| formula | method | shear modulus of a randomly oriented polycrystal [GPa] | isotropic modulus of elasticity E [GPa] | isotropic Poisson ratio ν | elastic stiffness constant C11 [GPa] | elastic stiffness constant C12 [GPa] | elastic stiffness constant C13 [GPa] | measured |
|---|---|---|---|---|---|---|---|---|
| orthorhombic CsPbBr3 | revPBE+D3 | 5.99 | 16.1 | 0.342 | 24.5 | 12.8 | 14.9 | Young's modulus 15.8 GPa |